MS2 gives the (11-20) surface of CuPt-ordered GaAlAs2 [R3m] (8.0 Å film) an ionization potential (IP) of 5.42 eV.
PBE0@PBE predicts that a sheet of HfZrS4 [No. 12] (2 layers) has an ionization potential (IP) of 7.22 eV.
revPBE predicts that the Pb2SSe(11-20) surface [No. 166] (4.2 Å film) has an ionization potential (IP) of 4.66 eV.
rev-vdW-DF2 gives a sheet of CdI2-type HfSe2 (4 layers) an ionization potential (IP) of 5.62 eV.
r²SCAN predicts that the wolframite-type MgWO4(010) surface [No. 13] (17.3 Å film) has an ionization potential (IP) of 7.26 eV.
GGA-PBE predicts that the (110) surface of 3C-SiC [F-43m] (15.5 Å film, hydrogen-capped) has an ionization potential (IP) of 5.06 eV.
HSE06@PBE predicts that the MgSiO3(100) surface [No. 12] (12.6 Å film) has an ionization potential (IP) of 9.10 eV.
DFT-LDA gives the (010) surface of SnHfS3 [Pnma] (3.7 Å film) an ionization potential (IP) of 6.37 eV.
r2SCAN+rVV10 predicts that the Al2Ge2O7(001) surface [No. 15] (4.6 Å film) has an ionization potential (IP) of 6.96 eV.
r2SCAN+D3(BJ) gives a sheet of Bi2Sb2STe5 [No. 6] (3 layers) (remark: doubtful) an ionization potential (IP) of 5.31 eV.
PBE+D3(BJ) predicts that the In2AlP3(010) surface [No. 44] (12.2 Å film) has an ionization potential (IP) of 5.11 eV.
GGA-PBEsol gives the (11-20) surface of Zn2SSe [R3m] (3.9 Å film) an ionization potential (IP) of 5.94 eV.